Relaxed structures from a DFT study of the aqueous cleavage of the Sn-O bond of Sn(OH)3-OZn(OH)(H2O)2 (a cluster model of an oxide of In, Ga, Zn or Sn, such as IGZO or ITO) by water; 3 further explicit waters, hydrolysis

They can include metastable forms and fragments. Learned potentials proposed many of the starting structures.

The products' complex (16 H, 11 O, 1 Sn and 1 Zn atoms, singlet), relaxed in B3LYP-D4 in a continuum of water:
29
pbc="F F F"
O 4.156 -2.14 2.438
Zn 2.688 -1.286 1.598
O 2.47 -1.493 -0.41
O 0.9 -1.962 2.275
O 2.456 0.72 1.793
Sn -1.096 0.501 -0.19
O -2.867 0.817 0.78
O -1.291 2.168 -1.407
O 0.086 1.456 1.212
O -2.354 -0.551 -1.807
O 0.533 -0.091 -1.303
O -0.991 -1.376 0.659
O -3.152 1.579 -3.204
H 4.993 -1.749 2.149
H 1.686 -0.943 -0.78
H 2.336 -2.406 -0.708
H 0.667 -1.639 3.159
H 0.12 -1.711 1.657
H 3.07 1.255 1.266
H -1.408 2.966 -0.868
H -2.459 1.98 -2.606
H -2.729 0.112 -2.455
H -3.291 1.623 0.446
H 0.854 0.635 -1.86
H -0.414 1.65 2.02
H 1.508 1.03 1.546
H -1.847 -1.632 1.036
H -2.798 1.66 -4.103
H -1.827 -1.174 -2.334
